Computed values

* amorphous In-Ga-Zn-O (In:Ga:Zn = 2:1:1), O atom (bonded to 2 In, 1 Ga and 1 Zn; 3.18 Å from the defect) at an O vacancy holding one H (charge -1; as H on metal; the missing O was bonded to 1 Ga and 2 Zn; nearest metals Zn at 1.6 Å, Ga at 1.6 Å, Zn at 2.6 Å, Zn at 2.7 Å and Zn at 3.4 Å): HSE06 on r2SCAN geometries (remark: such values missed their lab check; a learned potential made the glass; it may ionize in a larger cell; metals trap two of the electrons, and in HSE06 such forms are almost never as stable as charge +1) ¹⁷O quadrupolar coupling constant C_Q 2.66 MHz
* cubic yttrium oxide [Ia-3], Mn atom occupying an Y lattice site, charge +1, spin 3/2, on the Y site with 6 O at a mean 2.28 Å, about S6 symmetry, nucleus: Mn with 6 O at 1.99 to 2.00 Å, part of the defect and with the most spin: r2SCAN on HSE06 geometries (remark: not checked against measurements) C_Q(⁵⁵Mn) 11.8 MHz
* gas-phase formation of SnBrCl and HCl from SnCl2 and HBr by protonolysis: transition-state theory with Eckart tunneling on CCSD(T)//ωB97X-D3(BJ) (remark: the same calculation in ωB97M-V missed its lab check on rates; overstated, as the saddle lies below the reactants; its basis overbinds saddles with such heavy atoms, so the barrier is probably too low) log10(k_∞/cm³ molecule⁻¹ s⁻¹) at 100 °C -11.8, log10(k_∞/cm³ molecule⁻¹ s⁻¹) at 200 °C -12.0, log10(k_∞/cm³ molecule⁻¹ s⁻¹) at 300 °C -12.1, log10(k_∞/cm³ molecule⁻¹ s⁻¹) at 400 °C -12.2
* 4H-silicon carbide, defect pair of an Al atom occupying a Si lattice site and a vanadium atom occupying a Si lattice site, 4H polytype, charge -1, spin 1/2, on the hexagonal site of Si and the quasi-cubic site of Si, about Cs symmetry, nucleus: C with 2 Si at 1.84 Å, 1 V at 1.92 Å and 1 Al at 2.00 Å, 1.92 Å from the atom with the most spin: DD-PBE0 on HSE06 geometries isotropic HFCC for ¹³C -20.2 MHz, axial component b of the carbon-13 hyperfine tensor (A∥ = a + 2b) -2.15 MHz, Voronoi spin population of the atom -0.021 electrons
* amorphous In-Zn-O with In:Zn = 1:2, O atom (bonded to 2 In and 2 Zn; 2.74 Å from the defect) at an O vacancy holding two H (charge 0; as two H on metals; the missing O was bonded to 2 In and 1 Zn; nearest metals Zn at 1.8 Å, In at 1.9 Å, In at 2.4 Å, In at 3.1 Å and Zn at 3.6 Å): LAK on r2SCAN geometries (remark: such values missed their lab check; a learned potential made the glass) ¹⁷O quadrupolar coupling constant C_Q -2.76 MHz
* clean Al(111) single-crystal surface, ordered monolayer of the thiol C6H5F9S (R-SH → RS* + ½ H2, R = 1H,1H,2H,2H-perfluorohexyl): rev-vdW-DF2 (remark: this kind of calculation missed its lab check) packing density with the lowest energy per molecule among 2.42, 2.9 and 3.63 3.63 molecules/nm²
* TiI4* → TiI3* + I* on Ti-precovered, Al-terminated Al3Ti(110) (17.9 Ti/nm²), 1.4 nm² cell: harmonic transition-state theory on optB88-vdW//rev-vdW-DF2 (remark: the same calculation in rev-vdW-DF2 missed its lab check on clean surfaces' barriers; the program warned about an electronic state; may be too fast, as any rise to the separated fragments isn't counted) log10 of the reactive sticking coefficient at 300 °C 0.0
* β-Si3N4(0001) (NH2: 6.0/nm², NH: 6.0/nm²), reaction N-H* + N-ZnEt* → (N)2Zn* + C2H6 (later ligand exchange; following N-H* + ZnEt2 → N-ZnEt* + C2H6; the grafted Zn is bonded to one N and one NH2 of the surface), 1.50 nm² cell: transition-state theory on RPBE//r2SCAN+rVV10 (remark: r2SCAN+rVV10 missed its lab check on barriers; a lower path may exist; may be largely strain) log10 of the first-order rate constant for barrier crossing in 1/s at 100 °C -6.6, log10 of the first-order rate constant for barrier crossing in 1/s at 200 °C -2.4, log10 of the first-order rate constant for barrier crossing in 1/s at 300 °C 0.3, log10 of the first-order rate constant for barrier crossing in 1/s at 400 °C 2.2
* uncovered (111) face of iridium, intact adsorbed H2Se, coverage 0.98 per nm²: r2SCAN on r2SCAN+rVV10 geometries (remark: at best metastable, as a reacted form is lower) Φ_(surface+adsorbate) 4.74 eV
* V solute atom at the Σ9 (114) symmetric tilt grain boundary about the [1-10] axis in body-centred cubic Mo, substituting on the most open Mo site, one solute atom per 0.84 nm²: DFT-r2SCAN (remark: this method missed its lab check) segregation energy relative to a substitutional site in bulk Mo (negative = favorable segregation) 0.36 eV
* amorphous In-Ga-O with In:Ga = 1:5, O atom (bonded to 1 In and 2 Ga; 3.28 Å from the defect) at an O vacancy (charge +2; the missing O was bonded to 3 Ga; nearest metals Ga at 1.4 Å, Ga at 2.2 Å, Ga at 2.4 Å, Ga at 3.4 Å and Ga at 3.5 Å): HSE06 on r2SCAN geometries (remark: such values missed their lab check; a learned potential made the glass; the structure isn't a minimum in HSE06; includes a lasting rearrangement of the glass) ¹⁷O quadrupolar coupling constant C_Q 5.96 MHz
* amorphous In-Ga-O with In:Ga = 1:2, O atom (bonded to 1 In and 2 Ga; 2.63 Å from the defect) (the lower in coupling of 2 such) at an O vacancy holding two H (charge 0; as two H on metals; the missing O was bonded to 3 Ga; nearest metals Ga at 1.9 Å, Ga at 2.3 Å, Ga at 2.4 Å, Ga at 2.9 Å and Ga at 3.0 Å): DFT-r2SCAN (remark: such values missed their lab check; a learned potential made the glass) ¹⁷O quadrupolar coupling constant C_Q 3.93 MHz, EFG tensor asymmetry 0.61
* GaN (gallium nitride), defect pair of a Fe atom occupying a Ga lattice site and a Si atom occupying a Ga lattice site, charge +1, spin 5/2, about C1 symmetry, nucleus: Ga with 4 N at 1.95 Å, 3.2 Å from the atom with the most spin: PBEsol on HSE06 geometries (remark: the isotropic part lacks core polarization) gallium-69 contact hyperfine constant 10.4 MHz, dipolar hyperfine coupling T(⁶⁹Ga) (A∥ = A_iso + 2T) 1.32 MHz
* otherwise H-covered Ge(001)-2×1, reaction BCl2* + H* → BCl* + HCl(g) (elimination from an adsorbed fragment; the group's Cl leaves with the other site's H, and its B atom bonds to that site) at the two atoms of one dimer (Ge-BCl2 and Ge-H), 2.56 nm² cell: r2SCAN+rVV10 (remark: not checked against measurements; other bonds change too) energy barrier of the reverse surface reaction, from adsorbed products 0.32 eV
* two WSSe layers stacked halfway between AbA BcB and AbA CaC, the top one Se-W-S and the bottom one S-W-Se from below, at -4% biaxial strain, sites lettered from the bottom, anions in capitals: DFT (LDA) (remark: not checked against measurements) relative energy with respect to AbA BcB stacking 12.91 meV per unit cell, vdW gap d_vdW (atomic plane to atomic plane) 3.331 angstrom
* third intermediate in the aqueous cleavage of the Si-O bond of Si(OH)F2-OSiH3 (a cluster model of SiO2) by acid hydrolysis with H3O⁺, 4 further explicit waters, etchant at 1 mol/L, associative path; at this point: adduct: ωB97M-V/SMD//B3LYP-D4 Wiberg bond order (WBO) of the silicon–oxygen bond to the leaving group 0.41, IAO net charge q(Si) of the central atom 1.99 e, intrinsic atomic orbital (IAO) charge of the departing oxygen -0.85 e
* inward diffusion of Cl on Ni-terminated δ-Ni2Si (100), axes b < a < c, 1.9 Cl atoms/nm², from its most stable site on the surface to that 2.15 to 4.3 Å deep: RPBE + harmonic transition-state theory on rescaled rev-vdW-DF2 geometries and vibrations (remark: not checked against measurements; a whole plane shifted sideways, so it may depend on the slab's size; the saddle leads to a state with a displaced host atom) log10 k (k in s⁻¹) at 200 °C -66.3, log10 k (k in s⁻¹) at 300 °C -52.6, log10 k (k in s⁻¹) at 400 °C -42.9
* N-substituted t-phase ZrO2 (space group P42/nmc), 3.12% of anion sites N, 1.56% of O sites vacant for charge compensation, clamped to the polar phase's (001) plane at +2% biaxial strain, in its own lowest orientation, Zr32O61N2 cell: HSE06 on r2SCAN+rVV10 geometries (remark: not checked against measurements; the tetragonal cell is distorted, and is tetragonal only on average) highest occupied state relative to that of the polar Pca2_1 film (anion alignment) 0.28 eV, CBO with respect to the polar Pca21 film, aligned at the anions 0.46 eV
* the gas-phase dissociative electron attachment e⁻ + AsCl2(NEt2) → AsCl2⁻ + NEt2: CCSD(T)//ωB97X-D3(BJ) (remark: not checked against measurements; a ground state's spin is unsure) 0 K thermochemical threshold energy 0.84 eV
* amorphous In-Ga-Zn oxide (In:Ga:Zn = 1:2:1), O atom (neighbours Zn at 1.94 Å (which has 4 O), Ga at 1.98 Å (5 O), Zn at 2.08 Å (4 O), Ga at 2.15 Å (5 O); 2.52 Å from the defect) at an O vacancy (charge +2; the missing O was bonded to 1 In and 2 Zn; nearest metals Zn at 2.0 Å, In at 2.0 Å, Zn at 2.1 Å, Ga at 3.5 Å and In at 3.7 Å), 1 eV broadening, energy scale calibrated to ZnO's measured peak: r2SCAN with half a core hole (remark: not checked against measurements; a learned potential made the glass; includes a lasting rearrangement of the glass) maximum cross-section σ_max of the 1st of 2 O K-edge absorption peaks 1.49 Mb, cross section at the 2nd of 2 maxima in the O K-edge NEXAFS 0.92 Mb
* antipolar Pbca ZrO2 (001) slab in vacuum (6 cation layers), indexed on a 10.1 × 5.3 × 5.1 Å cell, bare, doped with 1 Ti for Zr per 53 Å² cell, dopants in the middle layers: r2SCAN on r2SCAN+rVV10 geometries (remark: not checked against measurements) solution energy relative to rutile TiO2 and monoclinic ZrO2 0.499 eV per Ti, absolute change on doping in the vacuum-level difference between the two faces 0.03 eV
* NbSi2 (niobium disilicide) [P6_222], vacancy-assisted Cd migration, on Si's site, paired with a vacancy of Si: optB86b-vdW on r2SCAN geometries (remark: not checked against measurements) solute–vacancy binding enthalpy at 0 K (positive when the pair is bound) 0.20 eV
* amorphous In-Ga-O with In:Ga = 1:1, O atom (bonded to 4 Ga; 3.24 Å from the defect) at interstitial H (charge -1; as H on metal; nearest metals Ga at 1.5 Å, In at 2.3 Å, Ga at 3.2 Å, In at 3.3 Å and Ga at 3.3 Å): DFT-r2SCAN (remark: not checked against measurements; a learned potential made the glass; usually not the lowest form at this charge; without the cell's charged background, about 0.2 eV higher per unit of positive charge; with the core hole its sign may differ) ΔE_B(O 1s, initial state) with respect to the pristine-film O average 0.39 eV, O 1s BE shift (initial state only, same atom, defective minus pristine) -0.17 eV
* ZnO (zinc oxide), Au atom occupying a Zn lattice site, net spin 1 μB at charge +2 and 0 μB at charge +1: HISS (remark: such values missed their lab check) emission FWHM at 0 K for electron capture in charge state +2 0.44 eV